With LDA, we obtain for SnGe5 in Cm (at 0.5 GPa) a volume per atom of 23.4 Å³ per atom.
Calculations on Ti2VReS8 in Imm2 with rVV10 yield a volume per atom of 18.7 Å³ per atom.
With MACE-MPA-0+D3(BJ) (machine-learned potential), we obtain for Ca3Sc2O6 in I4/mmm a volume per atom of 13.8 Å³ per atom.
Calculations on CaLa2SnO6 in R-3 with LDA yield a volume per atom of 13.9 Å³ per atom.
With PET-MAD-S 1.6 (machine-learned potential), we obtain for Ag2SbGaTe4 in Fmm2 a volume per atom of 32.8 Å³ per atom.
Calculations on FeSi in P21/c with SOGGA yield a volume per atom of 10.6 Å³ per atom.
With r2SCAN, we obtain for Cu2ZnGeS2Se2 in P1 a volume per atom of 20.1 Å³ per atom.
Calculations on InGa2Se4 in P-42m with LDA (remark: doubtful: it relaxed to a cell whose proportions differ from the given one's by over 8%) yield a volume per atom of 25.6 Å³ per atom.